{"compound": "monoclinic HfO2(-111), OH-terminated with 2.3 terminal and 2.3 bridging groups per nm², where Br substitutes for OH at 0.8 per nm²", "system": "recoil ejection of Hf from the surface, kick along the outward normal to the Hf atom, which has 6 Hf-O and 1 Hf-Br bonds to the surface and lies 2.12 Å below the highest atom, 1.31 nm² cell at 0 K, one trajectory after a recoil of 22.12 eV, the departing fragment being the kicked atoms with any ligands that hung on them, less any that have broken away", "method": "r2SCAN molecular dynamics", "peak restoring force F_max on the ejecting fragment [eV/Å]": 8.27, "rise of the departing fragment at the greatest force [Å]": 2.21}